DFT results

At the r²SCAN with HSE06 band edges level, a Sc monovacancy (V_{Sc}) in BiSc(BO3)2 [R-3, no. 148] (at the allowed chemical potentials that minimize its formation energy) shows a midgap formation energy of 0.90 eV.